First-principles data

a bilayer of α-In2Se3 (fourfold side down) midway between AbBcA BcCaB and AbBcA CaAbC stacking, sites lettered from the bottom, anions in capitals
functional: rev-vdW-DF2
remark: not checked against measurements; rough, as the gap is nearly or fully closed; a layer's own planes slip at some shifts, so it may keep its form only by symmetry
potential step (top vacuum minus bottom vacuum): -1881.0 mV

a bilayer of α-In2Se3-type Ga2Se3 (fourfold side down) in AbBcA BaAcB stacking, sites lettered from the bottom, anions in capitals
functional: r2SCAN+rVV10
remark: not checked against measurements
potential step (top vacuum minus bottom vacuum): -2470.4 mV
bottom-to-top interlayer electron transfer Δn: -2.54 ×10¹² cm⁻²

an antiparallel bilayer of WSi2N4 on MoSi2N4 in AbBcBbA AcCbCcA stacking, sites lettered from the bottom, anions in capitals, strained to a common lattice
functional: HSE06-D3(BJ) on r2SCAN+rVV10 geometries
remark: not checked against measurements
potential step (top vacuum minus bottom vacuum): 0.2 mV

an antiparallel bilayer of PtS2 on GaS in AbbA AcB stacking, sites lettered from the bottom, anions in capitals, strained to a common lattice
functional: rev-vdW-DF2
remark: not checked against measurements
potential step (top vacuum minus bottom vacuum): -74.9 mV

polar AbA BcB configuration of parallel bilayer WSe₂, 1 GPa pressure applied perpendicular to the layers, first letter is the lowest site, anion sites in capitals
functional: optB86b-vdW
remark: not checked against measurements
potential step (top vacuum minus bottom vacuum): -64.6 mV
rigid-layer shear mode frequency: 17.3 cm-1
out-of-plane rigid-layer mode frequency: 30.0 cm-1
energy spacing between the highest and second-highest valence bands at K: 76 meV
ΔV (electrostatic potential averaged over atomic sites, top layer − bottom layer): -62.3 mV

parallel bilayer of ZrS2 on GaSe in AbbA AbC stacking, site order bottom to top, uppercase = anion, coherently strained layers
functional: rev-vdW-DF2
remark: not checked against measurements
potential step (top vacuum minus bottom vacuum): -190.1 mV

a 4-layer stack of WS2 in AbA BaB AcA CaC stacking, sites lettered from the bottom, anions in capitals
functional: HSE06-D3(BJ) on r2SCAN+rVV10 geometries
remark: not checked against measurements
potential step (top vacuum minus bottom vacuum): -49.3 mV
OOP 2D polarization (positive when pointing up): -0.437 pC/m

an antiparallel bilayer of SnS2 in AbC AcB stacking, sites lettered from the bottom, anions in capitals
functional: optB86b-vdW
remark: not checked against measurements
potential step (top vacuum minus bottom vacuum): 17.6 mV
rigid-layer shear mode frequency: 20.2 cm-1
out-of-plane rigid-layer mode frequency: 32.3 cm-1
ΔV (electrostatic potential averaged over atomic sites, top layer − bottom layer): 17.7 mV

a bilayer of H-WSTe (S-W-Te from the bottom) on WSe2 in AbA BaB stacking, sites lettered from the bottom, anions in capitals, strained to a common lattice
functional: rev-vdW-DF2 in Quantum ESPRESSO on VASP's geometries
remark: not checked against measurements; a Janus layer's step is sensitive to this code's pseudopotentials
potential step (top vacuum minus bottom vacuum): 1319.6 mV

parallel bilayer of GaSe-type AlS on H-MoTe2 in AbA AbbA stacking, site order bottom to top, uppercase = anion, coherently strained layers
functional: HSE06-D3(BJ) on r2SCAN+rVV10 geometries
remark: not checked against measurements
potential step (top vacuum minus bottom vacuum): 35.4 mV

AbC AcB-stacked antiparallel bilayer PtS₂, 8 GPa pressure applied perpendicular to the layers, first letter is the lowest site, anion sites in capitals
functional: rev-vdW-DF2
remark: not checked against measurements
potential step (top vacuum minus bottom vacuum): 180.4 mV
rigid-layer shear mode frequency: 35.1 cm-1
out-of-plane rigid-layer mode frequency: 63.0 cm-1
ΔV (electrostatic potential averaged over atomic sites, top layer − bottom layer): 163.7 mV

parallel bilayer of GaS on H-MoTe2 in AbA AbbA stacking, site order bottom to top, uppercase = anion, coherently strained layers
functional: rev-vdW-DF2
remark: not checked against measurements
potential step (top vacuum minus bottom vacuum): 5.9 mV

a bilayer of WSSe (S-W-Se from the bottom) on WSe2 midway between AbA BcB and AbA CaC stacking, sites lettered from the bottom, anions in capitals, strained to a common lattice
functional: optB86b-vdW
remark: not checked against measurements
potential step (top vacuum minus bottom vacuum): 643.4 mV

an antiparallel bilayer of ZrS2 on H-MoTe2 midway between AbA BaC and AbA CbA stacking, sites lettered from the bottom, anions in capitals, strained to a common lattice
functional: rev-vdW-DF2
remark: not checked against measurements; rough, as the gap is nearly or fully closed
potential step (top vacuum minus bottom vacuum): -452.7 mV

antiparallel bilayer of boron phosphide on WS2 in AbA Ac stacking, site order bottom to top, uppercase = anion, coherently strained layers
functional: optB86b-vdW
remark: not checked against measurements
potential step (top vacuum minus bottom vacuum): 100.4 mV

bilayer of WSSe (Se-W-S from the bottom) on MoSSe (Se-Mo-S from the bottom) in AbA CaC stacking, site order bottom to top, uppercase = anion, coherently strained layers
functional: rev-vdW-DF2
remark: not checked against measurements
potential step (top vacuum minus bottom vacuum): -1267.5 mV
rigid-layer shear mode frequency: 19.4 cm-1
out-of-plane rigid-layer mode frequency: 30.8 cm-1

two-layer H-MoTe₂ slab with parallel orientation and AbA-BcB stacking order, ε_biaxial = -1%, registry given bottom first, anions in caps
functional: rev-vdW-DF2
remark: not checked against measurements
potential step (top vacuum minus bottom vacuum): -52.6 mV
rigid-layer shear mode frequency: 15.8 cm-1
out-of-plane rigid-layer mode frequency: 24.4 cm-1
energy spacing between the highest and second-highest valence bands at K: 62 meV
ΔV (electrostatic potential averaged over atomic sites, top layer − bottom layer): -49.1 mV

an antiparallel bilayer of PtSe2 in AbC AcB stacking, under a vertical pressure of 4 GPa, sites lettered from the bottom, anions in capitals
functional: HSE06-D3(BJ) on r2SCAN+rVV10 geometries
remark: not checked against measurements
potential step (top vacuum minus bottom vacuum): 143.6 mV

antiparallel bilayer of SnSe2 on HfSe2 in AbC CbA stacking, site order bottom to top, uppercase = anion, coherently strained layers
functional: optB86b-vdW
remark: not checked against measurements
potential step (top vacuum minus bottom vacuum): 34.1 mV

bilayer of α-In2Se3-type In2S3 (fourfold side down) in AbBcA BaAcB stacking, stacking written from the bottom layer up, anion sites capitalized
functional: optB86b-vdW
remark: not checked against measurements; rough, as the gap is nearly or fully closed; a layer's own planes slip at some shifts, so it may keep its form only by symmetry
potential step (top vacuum minus bottom vacuum): -2599.8 mV
rigid-layer shear mode frequency: 15.3 cm-1
out-of-plane rigid-layer mode frequency: 26.3 cm-1

bilayer of MoSSe (S-Mo-Se from the bottom) in AbA CbC stacking, stacking written from the bottom layer up, anion sites capitalized
functional: HSE06-D3(BJ) on r2SCAN+rVV10 geometries
remark: not checked against measurements
potential step (top vacuum minus bottom vacuum): 1485.3 mV

a 4-layer stack of BN in Ab Ca Ab Bc stacking, sites lettered from the bottom, anions in capitals
functional: HSE06-D3(BJ) on r2SCAN+rVV10 geometries
remark: not checked against measurements
potential step (top vacuum minus bottom vacuum): 116.9 mV
OOP 2D polarization (positive when pointing up): 1.035 pC/m

parallel bilayer of WS2 on MoS2 midway between AbA BcB and AbA CaC stacking, site order bottom to top, uppercase = anion, coherently strained layers
functional: HSE06-D3(BJ) on r2SCAN+rVV10 geometries
remark: not checked against measurements
potential step (top vacuum minus bottom vacuum): 20.3 mV

bilayer van der Waals heterostructure of PtSe₂ on HfS₂ with parallel AbC AbC stacking, site order bottom to top, uppercase = anion, coherently strained layers
functional: rev-vdW-DF2
remark: not checked against measurements
potential step (top vacuum minus bottom vacuum): -42.7 mV
rigid-layer shear mode frequency: 16.7 cm-1
out-of-plane rigid-layer mode frequency: 28.1 cm-1

AbC AcB-stacked antiparallel bilayer SnSe₂, stacking written from the bottom layer up, anion sites capitalized
functional: rev-vdW-DF2
remark: not checked against measurements
potential step (top vacuum minus bottom vacuum): 31.6 mV
rigid-layer shear mode frequency: 18.7 cm-1
out-of-plane rigid-layer mode frequency: 27.2 cm-1
ΔV (electrostatic potential averaged over atomic sites, top layer − bottom layer): 36.3 mV

a parallel bilayer of SnS2 on GaSe in AbbA CaB stacking, sites lettered from the bottom, anions in capitals, strained to a common lattice
functional: HSE06-D3(BJ) on r2SCAN+rVV10 geometries
remark: not checked against measurements
potential step (top vacuum minus bottom vacuum): -11.9 mV

4-layer MoS₂ with mixed R- and H-type stacking (AbA BcB CbC BcB), stacking written from the bottom layer up, anion sites capitalized
functional: HSE06-D3(BJ) on r2SCAN+rVV10 geometries
remark: not checked against measurements
potential step (top vacuum minus bottom vacuum): -51.1 mV
OOP 2D polarization (positive when pointing up): -0.452 pC/m

bilayer van der Waals heterostructure of SnS₂ on ZrS₂ with parallel AbC AbC stacking, site order bottom to top, uppercase = anion, coherently strained layers
functional: HSE06-D3(BJ) on r2SCAN+rVV10 geometries
remark: not checked against measurements
potential step (top vacuum minus bottom vacuum): -19.5 mV

antiparallel bilayer of boron phosphide on MoS2 in AbA Ba stacking, site order bottom to top, uppercase = anion, coherently strained layers
functional: rev-vdW-DF2
remark: not checked against measurements
potential step (top vacuum minus bottom vacuum): 168.4 mV
rigid-layer shear mode frequency: 11.8 cm-1
out-of-plane rigid-layer mode frequency: 55.7 cm-1

bilayer of H-WSTe (Te-W-S from the bottom) on MoSe2 in AbA AcA stacking, site order bottom to top, uppercase = anion, coherently strained layers
functional: optB86b-vdW
remark: not checked against measurements
potential step (top vacuum minus bottom vacuum): -1309.0 mV

antiparallel bilayer of SnS2 on HfS2 in AbC CbA stacking, site order bottom to top, uppercase = anion, coherently strained layers
functional: HSE06-D3(BJ) on r2SCAN+rVV10 geometries
remark: not checked against measurements
potential step (top vacuum minus bottom vacuum): 44.7 mV

bilayer of MoSSe (Se-Mo-S from the bottom) on MoSe2 midway between AbA BcB and AbA CaC stacking, site order bottom to top, uppercase = anion, coherently strained layers
functional: HSE06-D3(BJ) on r2SCAN+rVV10 geometries
remark: not checked against measurements
potential step (top vacuum minus bottom vacuum): -770.3 mV